formula & space group & method & principal component of the electric field gradient at the silicon site [×10²¹ V/m²] & EFG asymmetry parameter η at the Si site \\
\hline
YbAuSi & Imm2 & r²SCAN & 2.36 & 0.01 \\